DFT results

Crystal & Symmetry & Case & Method & Electron affinity χ [eV] & expt. \\
\hline
wurtzite InSb & P63mc, No. 186 & (10-10) facet, t_film = 11.9 Å & PBEsol & 3.99 & InSb (F-43m): electron affinity = 4.59 eV (300 K) \\
LuF3 & P-3m1, No. 164 & (11-20) facet, t_film = 7.7 Å & HSE06@PBE & 1.55 & - \\
PbSnSe2 & P4/nmm, No. 129 & (100) facet, t_film = 4.3 Å & PBE0@PBE & 2.99 & - \\
Si2CGe & P3m1, No. 156 & (11-20) facet, t_film = 3.4 Å & LDA & 4.45 & - \\
SnGeO4 & I41md, No. 109 & (110) facet, t_film = 9.2 Å & PBE & 6.45 & - \\
cubic GaP & - & (110) facet, t_film = 5.8 Å & HSE06@PBE & 4.75 & electron affinity = 3.45 eV (single crystal, (110) face, cleaved surface, approximate preliminary value, photoemission) \\
BP & P-6m2, No. 187 & 2D form, 1 layer thick & rev-vdW-DF2 & 4.33 & - \\
K4PtNiH4 & P4/mmm & (110) surface, 5.7 Å film & PBE & 1.81 & - \\
Sn2SeTe & C2/m, No. 12 & 2D form, 1 layer thick & LDA & 3.74 & - \\
SnGe4Si & Imm2, No. 44 & (010) facet, H-terminated 8.2 Å slab & PBE & 3.55 & - \\
rock-salt SrS & Fm-3m & (110) surface, 10.7 Å film & PBE & 2.07 & - \\
ZrTiO4 & I-4m2, No. 119 & (100) facet, t_film = 9.7 Å & PBEsol & 4.03 & - \\